With r2SCAN+rVV10, we obtain for perovskite SrTiO3 with 4 Sr replaced by Ca in a supercell of 8 formula units (one quasi-random cell, (001) film at 0% biaxial strain, space group Pm) (remark: not checked against measurements; for one orientation of the dopants) an average in-plane stress (tensile positive) of -0.6 GPa.
Calculations on perovskite SrTiO3 with 4 Sr replaced by Ca in a supercell of 8 formula units (one quasi-random cell, (001) film clamped to the lattice of SrMoO3, space group Pm) with DFT (PBEsol) (remark: not checked against measurements; for one orientation of the dopants) yield an average in-plane stress (tensile positive) of 3.7 GPa and an in-plane biaxial strain (tensile positive) of 2.28 %.